Computed values

an O vacancy with added NH near the interface of amorphous Al2O3 on amorphous In3GaZn2O8, 0.4 Å into the amorphous In3GaZn2O8 from interface 1 / r²SCAN (remark: one site in one model; the glass itself may hold the carrier; the passivant doesn't stay bonded at the defect; includes a wider rearrangement of the stack; an unsure charge correction; the same calculation in HSE06 missed its lab check) / transition level above valence band of amorphous In3GaZn2O8 (+6/+3) 0.37 eV